[r2SCAN+rVV10] Ge5Te6 in C2/m: B/G = 2.39, longitudinal wave velocity = 3.28 km/s, transverse wave speed cT = 1.70 km/s, Debye sound velocity vD = 1.90 km/s, θD = 189 K, glass limit of κ_lat = 0.41 W m-1 K-1
[r2SCAN+rVV10] monoclinic C12H13CdNO6S2 in P21: B/G = 2.52, longitudinal wave velocity = 3.36 km/s, transverse wave speed cT = 1.71 km/s, Debye sound velocity vD = 1.92 km/s, θD = 262 K, glass limit of κ_lat = 0.80 W m-1 K-1
[r2SCAN] orthorhombic Fe8Ge2B3 in Pmmn (remark: metallic, and in good metals electrons carry most of the heat): B/G = 1.84, longitudinal wave velocity = 6.46 km/s, transverse wave speed cT = 3.63 km/s, Debye sound velocity vD = 4.04 km/s, θD = 551 K, glass limit of κ_lat = 1.6 W m-1 K-1
[r2SCAN+rVV10] trigonal BaCd2P2 in P-3m1: B/G = 1.65, longitudinal wave velocity = 4.37 km/s, transverse wave speed cT = 2.53 km/s, Debye sound velocity vD = 2.81 km/s, θD = 284 K, glass limit of κ_lat = 0.61 W m-1 K-1
[r2SCAN] trigonal Sc9Al3N2 in P-3m1 (remark: metallic, and in good metals electrons carry most of the heat): B/G = 1.55, longitudinal wave velocity = 7.26 km/s, transverse wave speed cT = 4.28 km/s, Debye sound velocity vD = 4.74 km/s, θD = 533 K, glass limit of κ_lat = 1.3 W m-1 K-1
[r2SCAN] monoclinic Y2Au3Si2 in C2/m (remark: metallic, and in good metals electrons carry most of the heat): B/G = 2.31, longitudinal wave velocity = 4.23 km/s, transverse wave speed cT = 2.21 km/s, Debye sound velocity vD = 2.48 km/s, θD = 275 K, glass limit of κ_lat = 0.67 W m-1 K-1
[r2SCAN] orthorhombic ScMn2BC in Cmcm (remark: metallic, and in good metals electrons carry most of the heat): B/G = 1.55, longitudinal wave velocity = 7.65 km/s, transverse wave speed cT = 4.51 km/s, Debye sound velocity vD = 4.99 km/s, θD = 671 K, glass limit of κ_lat = 1.9 W m-1 K-1
[r2SCAN] trigonal Li2HfN2 in P-3m1: B/G = 1.13, longitudinal wave velocity = 6.55 km/s, transverse wave speed cT = 4.17 km/s, Debye sound velocity vD = 4.59 km/s, θD = 636 K, glass limit of κ_lat = 1.8 W m-1 K-1
[r2SCAN+rVV10] hexagonal SrCaAs2 in P-62m: B/G = 1.72, longitudinal wave velocity = 4.55 km/s, transverse wave speed cT = 2.60 km/s, Debye sound velocity vD = 2.89 km/s, θD = 282 K, glass limit of κ_lat = 0.58 W m-1 K-1
[r2SCAN] monoclinic Mg3Ti2TaN6 in C2/m (remark: metallic, and in good metals electrons carry most of the heat): B/G = 1.31, longitudinal wave velocity = 8.62 km/s, transverse wave speed cT = 5.30 km/s, Debye sound velocity vD = 5.85 km/s, θD = 808 K, glass limit of κ_lat = 2.3 W m-1 K-1
[r2SCAN] monoclinic Sc2Pd2Ga in C2/c (remark: metallic, and in good metals electrons carry most of the heat): B/G = 4.21, longitudinal wave velocity = 4.65 km/s, transverse wave speed cT = 1.98 km/s, Debye sound velocity vD = 2.23 km/s, θD = 255 K, glass limit of κ_lat = 0.70 W m-1 K-1
[r2SCAN+U] monoclinic BaAgNiF6 in C2: B/G = 4.96, longitudinal wave velocity = 4.00 km/s, transverse wave speed cT = 1.59 km/s, Debye sound velocity vD = 1.80 km/s, θD = 210 K, glass limit of κ_lat = 0.61 W m-1 K-1
[r2SCAN] RhCuAl2 in Cmme (remark: metallic, and in good metals electrons carry most of the heat): B/G = 1.71, longitudinal wave velocity = 6.69 km/s, transverse wave speed cT = 3.84 km/s, Debye sound velocity vD = 4.26 km/s, θD = 537 K, glass limit of κ_lat = 1.4 W m-1 K-1
[r2SCAN] Rb2Li2SiO4 in P-1: B/G = 1.98, longitudinal wave velocity = 4.90 km/s, transverse wave speed cT = 2.70 km/s, Debye sound velocity vD = 3.00 km/s, θD = 369 K, glass limit of κ_lat = 0.98 W m-1 K-1
[r2SCAN] tetragonal Cr2FeNi9 in P4/mmm (remark: metallic, and in good metals electrons carry most of the heat): B/G = 1.86, longitudinal wave velocity = 6.23 km/s, transverse wave speed cT = 3.49 km/s, Debye sound velocity vD = 3.88 km/s, θD = 520 K, glass limit of κ_lat = 1.5 W m-1 K-1
[r2SCAN+U] orthorhombic TlFeO3 in Pnma: B/G = 2.51, longitudinal wave velocity = 5.58 km/s, transverse wave speed cT = 2.85 km/s, Debye sound velocity vD = 3.19 km/s, θD = 421 K, glass limit of κ_lat = 1.2 W m-1 K-1
[r2SCAN+rVV10] trigonal Bi2SbSe3 in P-3m1 (remark: metallic, and in good metals electrons carry most of the heat): B/G = 1.70, longitudinal wave velocity = 2.91 km/s, transverse wave speed cT = 1.67 km/s, Debye sound velocity vD = 1.86 km/s, θD = 179 K, glass limit of κ_lat = 0.36 W m-1 K-1
[r2SCAN] MgZnS2 in Pmn21: B/G = 2.58, longitudinal wave velocity = 5.84 km/s, transverse wave speed cT = 2.95 km/s, Debye sound velocity vD = 3.31 km/s, θD = 356 K, glass limit of κ_lat = 0.86 W m-1 K-1
[r2SCAN+rVV10] monoclinic AuSn4Se2S in P2/m (remark: metallic, and in good metals electrons carry most of the heat): B/G = 2.56, longitudinal wave velocity = 3.58 km/s, transverse wave speed cT = 1.81 km/s, Debye sound velocity vD = 2.03 km/s, θD = 208 K, glass limit of κ_lat = 0.48 W m-1 K-1
[r2SCAN+rVV10] Ca11InSb9 in Iba2: B/G = 1.55, longitudinal wave velocity = 4.16 km/s, transverse wave speed cT = 2.45 km/s, Debye sound velocity vD = 2.71 km/s, θD = 261 K, glass limit of κ_lat = 0.53 W m-1 K-1
[r2SCAN] BaY(BO3)2 in R-3 (remark: metallic, and in good metals electrons carry most of the heat): B/G = 2.82, longitudinal wave velocity = 5.35 km/s, transverse wave speed cT = 2.62 km/s, Debye sound velocity vD = 2.95 km/s, θD = 361 K, glass limit of κ_lat = 1.0 W m-1 K-1
[r2SCAN+rVV10] monoclinic Ag2Sn3Se8 in C2/m (remark: metallic, and in good metals electrons carry most of the heat): B/G = 3.31, longitudinal wave velocity = 3.42 km/s, transverse wave speed cT = 1.59 km/s, Debye sound velocity vD = 1.79 km/s, θD = 180 K, glass limit of κ_lat = 0.42 W m-1 K-1
[r2SCAN+rVV10] trigonal bismuth monosulfide in P-3m1 (remark: metallic, and in good metals electrons carry most of the heat): B/G = 1.96, longitudinal wave velocity = 2.88 km/s, transverse wave speed cT = 1.59 km/s, Debye sound velocity vD = 1.77 km/s, θD = 174 K, glass limit of κ_lat = 0.37 W m-1 K-1
[r2SCAN] TmAgSn in P-62m (remark: metallic, and in good metals electrons carry most of the heat): B/G = 1.87, longitudinal wave velocity = 3.85 km/s, transverse wave speed cT = 2.15 km/s, Debye sound velocity vD = 2.39 km/s, θD = 251 K, glass limit of κ_lat = 0.56 W m-1 K-1